Calculated properties

rhombohedral diantimony tritelluride, Zr at the Sb position
functional: HSE
d_min(Zr–Te), q = +1: 2.90 angstrom
displacement of Zr from the lattice site in charge state +1: 0.20 angstrom